Simulation summary

According to ωB97M-V//ωB97X-D3(BJ), gaseous NEt (name: ethylnitrene) has a N(2p) character of the attached electron's orbital at the anion's equilibrium geometry of 78 %, a H(1s) character of the attached electron's orbital at the anion's equilibrium geometry of 7 %, a C(2p) character of the attached electron's orbital at the anion's equilibrium geometry of 4 %, an added-electron orbital character not attributable to occupied free-atom shells (geometry-optimized anion) of 6 % and an RMS radius of the excess-electron orbital in the relaxed anion of 1.8 angstrom.

At the ωB97M-V//ωB97X-D3(BJ) level, gaseous Sn(NMe2)4 (name: tetrakis(dimethylamido)tin (TDMASn)) shows a N(2p) character of the attached electron's orbital at the anion's equilibrium geometry of 34 %, a Sn(5p) character of the attached electron's orbital at the anion's equilibrium geometry of 28 %, a Sn(5s) character of the attached electron's orbital at the anion's equilibrium geometry of 20 %, a H(1s) character of the attached electron's orbital at the anion's equilibrium geometry of 5 %, a C(2p) character of the attached electron's orbital at the anion's equilibrium geometry of 4 % and an added-electron orbital character not attributable to occupied free-atom shells (geometry-optimized anion) of 5 %.

At the ωB97M-V//ωB97X-D3(BJ) level, gaseous CF3CN (name: trifluoroacetonitrile) shows a N(2p) character of the attached electron's orbital at the anion's equilibrium geometry of 48 %, a C(2p) character of the attached electron's orbital at the anion's equilibrium geometry of 26 %, a C(2s) character of the attached electron's orbital at the anion's equilibrium geometry of 13 %, an added-electron orbital character not attributable to occupied free-atom shells (geometry-optimized anion) of 10 % and an RMS radius of the excess-electron orbital in the relaxed anion of 1.6 angstrom.

According to ωB97M-V//ωB97X-D3(BJ), gaseous NiPr (name: isopropylnitrene) has a N(2p) character of the attached electron's orbital at the anion's equilibrium geometry of 80 %, a H(1s) character of the attached electron's orbital at the anion's equilibrium geometry of 10 %, an added-electron orbital character not attributable to occupied free-atom shells (geometry-optimized anion) of 5 % and an RMS radius of the excess-electron orbital in the relaxed anion of 1.7 angstrom.